Simulation summary

MgTe3Zn2 [C2221], fixed CdZn2Te3 cell
functional: DD-RSH-CAM
computed minimum direct energy gap: 2.751 eV

Mg2Zn2S3Se [Pm], -1.6% uniaxial strain along [010]
functional: r2SCAN0
computed minimum direct energy gap: 4.361 eV

Cl2IRb [P63/mmc]
functional: DD-r2SCANH
computed minimum direct energy gap: 5.457 eV

Ba4BrFP2 [P2/m]
functional: r2SCAN+D4
computed minimum direct energy gap: 1.234 eV

Cu2HfSTe2 [C2/m]
functional: AM05
computed minimum direct energy gap: 0.520 eV

Ba2AlNbO6 [Fm-3m], -1.2% uniaxial strain along [111]
functional: hybrid DFT (HSE06)
computed minimum direct energy gap: 4.445 eV

ordered In0.25Al0.75Sb [P-43m]
functional: DD-PBE0
computed minimum direct energy gap: 1.289 eV

Hf2N2Se [P63/mmc]
functional: DSH
computed minimum direct energy gap: 2.963 eV

SnGe2N4 [Imma], +1% biaxial strain in the (010) plane
functional: r2SCANh
computed minimum direct energy gap: 1.841 eV

ordered Mg1.5Zn0.5SiO4 [Cm], uniaxial strain ∥ [001]: +3%, transverse dimensions constant
functional: RS-DDH
computed minimum direct energy gap: 6.668 eV

ordered In0.4Al0.6N [R3m], biaxially strained by +2% in the (0001) plane
functional: DFT-PBEsol
computed minimum direct energy gap: 1.013 eV

InN6Sc4Y [Pmmm]
functional: DFT (LDA)
computed minimum direct energy gap: 0.368 eV

Be3CdTe4 [R3m]
functional: hybrid DFT (HSE06)
computed minimum direct energy gap: 2.560 eV

beta-BaF6Zr, +3% (001) biaxial strain, out-of-plane dimension fixed
functional: GW (G0W0 from HSE06)
computed minimum direct energy gap: 11.01 eV

N4Ti3 [Pnma]
functional: DFT (LDA)
remark: doubtful: the gap is so narrow that the bands may be crossed or inverted
computed minimum direct energy gap: 0.089 eV

Ca2H4Pd [I4/mmm]
functional: hybrid DFT (HSE06)
computed minimum direct energy gap: 1.345 eV